DFT results

## MnNiCuGa (space group #216)
DFT (r2SCAN) results
plasma frequency: 6.37 eV
root-mean-square Fermi velocity: 7.17 ×10⁵ m/s
bulk resistivity × electron mean free path: 9.05 ×10⁻¹⁶ Ω m²
spin polarization P of the electric current: 54 %

## Cu₁₂ZnAl₃ (space group #123)
DFT (r2SCAN) results
plasma frequency: 8.08 eV
root-mean-square Fermi velocity: 10.2 ×10⁵ m/s
bulk resistivity × electron mean free path: 7.93 ×10⁻¹⁶ Ω m²
lowest Drude plasma frequency: 7.83 eV
maximum plasma frequency: 8.20 eV
resistivity × MFP along the best axis: 7.64 ×10⁻¹⁶ Ω m²